According to HSE06 hybrid DFT, a neutral vacant Pd site (site 1 of 3) in Ba$_2$In$_3$MgPd$_4$ in P$\bar{4}$m2 (30-atom supercell, elemental reference states) (remark: doubtful: it includes the strain energy of another functional's geometry) has a defect formation energy of 1.27 eV. At the HSE06 hybrid DFT level, a neutral vacant C site (next to 3 Si) in C$_3$Ge$_3$Si$_4$Sn$_2$ in P1 (24-atom supercell, elemental reference states) (remark: doubtful: it includes the strain energy of another functional's geometry) shows a defect formation energy of -1.10 eV. According to SevenNet-0 (machine-learned potential), neutral Ir on the Ge site in AlGeIr$_2$Mn$_2$Ti$_2$ in P$\bar{4}$m2 (32-atom supercell, elemental reference states) has a defect formation energy of -0.01 eV. According to r2SCAN meta-GGA, the neutral O interstitial in GaInN$_3$Sc in C2 (36-atom supercell, elemental reference states) has a defect formation energy of 0.09 eV. At the r2SCAN+rVV10 level, a neutral W vacancy (8-fold site) in V4W3Mn in P4/mmm (32-atom cell, from the pure elements) shows a defect formation energy of 3.95 eV. According to r2SCAN+D3(BJ)-ATM, neutral Te on the Se site (site 1 of 2) in S$_3$Se$_2$TeZn$_6$ in Cm (36-atom supercell, elemental reference states) has a defect formation energy of 0.86 eV. According to PET-OMat-S (machine-learned potential), neutral Pt on the Al site in AlCu$_3$Pt in R3m (35-atom supercell, elemental reference states) has a defect formation energy of -1.43 eV. At the r2SCAN meta-GGA level, neutral Si on the Ge site in GeNb$_2$Ni$_2$Si in P4mm (24-atom supercell, elemental reference states) shows a defect formation energy of -0.70 eV. At the r2SCAN+SOC level, neutral Ru on the Ir site in IrRu$_5$ in P$\bar{6}$2m (36-atom simulation cell, Ir-rich chemical potentials) shows a defect formation energy of 0.24 eV. At the HSE06 hybrid DFT level, the neutral Ba self-interstitial in Ba$_2$GaMg$_4$Sn$_3$ in P$\bar{4}$m2 (30-atom supercell, elemental reference states) (remark: doubtful: it includes the strain energy of another functional's geometry) shows a defect formation energy of 1.67 eV. According to PBEsol+D3, neutral Lu on the Sr site in strontium lutetium oxide (SrLu$_2$O$_4$) in Cmcm (28-atom supercell, elemental reference states) (remark: doubtful: it includes the strain energy of another functional's geometry) has a defect formation energy of 0.86 eV. At the DFT (PBEsol) level, neutral Y on the Ba site (site 1 of 2) in Ba$_3$MoO$_9$Y$_2$ in P$\bar{3}$m1 (30-atom supercell, elemental reference states) shows a defect formation energy of 1.74 eV. At the DFT (PBEsol) level, a neutral vacant N site (site 1 of 4) in As$_4$B$_5$Ga$_3$N$_4$ in Cm (32-atom supercell, elemental reference states) (remark: doubtful) shows a defect formation energy of 2.09 eV. According to DFT (PBEsol), a neutral vacant O site (next to 3 Zr) in PZO (PbZrO$_3$) in P2$_1$/c (40-atom supercell, elemental reference states) has a defect formation energy of 6.05 eV. According to DFT (PBEsol), a neutral Sc vacancy in L12 ScIr3 in Pm-3m (32-atom cell, Sc-rich) has a defect formation energy of 4.98 eV. According to PET-OMat-S (machine-learned potential), a neutral Pt vacancy (site 2 of 3) in Mg2Pt5Au in Pbam (32-atom cell, from the pure elements) has a defect formation energy of 1.35 eV. According to PET-MAD-S 1.6 (machine-learned potential), a neutral vacant Cu site in Cu$_2$Pt$_3$ in R$\bar{3}$m (35-atom simulation cell, Cu-rich chemical potentials) has a defect formation energy of 1.25 eV. According to MS-PBEl, the neutral Sb self-interstitial in Ga$_3$In$_4$Sb$_7$ in R3 (28-atom supercell, elemental reference states) (remark: doubtful: it includes the strain energy of another functional's geometry) has a defect formation energy of 2.75 eV. At the MS2 level, a neutral Li interstitial in α-CaB2H8 in Fddd (44-atom cell, from the pure elements) (remark: doubtful: it includes the strain energy of another functional's geometry) shows a defect formation energy of 1.07 eV. At the rVV10 level, a neutral vacant Br site (site 3 of 4) in molybdenum tribromide (MoBr$_3$) in Pmmn (32-atom simulation cell, Br-rich chemical potentials) shows a defect formation energy of 3.13 eV. According to DFT (PBEsol), a neutral vacant Y site in As$_2$ScY$_2$ in P4/mbm (30-atom supercell, elemental reference states) has a defect formation energy of 2.51 eV. At the MACE-MPA-0 (machine-learned potential) level, a neutral vacant Ni site in AlNiTi$_2$ in P4/mmm (32-atom supercell, elemental reference states) shows a defect formation energy of 1.51 eV. At the PET-MAD-S 1.6 (machine-learned potential) level, a neutral Pd-on-Y antisite (18-fold site) in YPd3AuB in P-31m (36-atom cell, from the pure elements) shows a defect formation energy of 2.80 eV. At the r2SCAN+rVV10 level, neutral Fe on the Tl site in Fe$_3$S$_4$Tl$_2$ in C2/m (36-atom supercell, elemental reference states) (remark: doubtful: it includes the strain energy of another functional's geometry) shows a defect formation energy of -4.04 eV.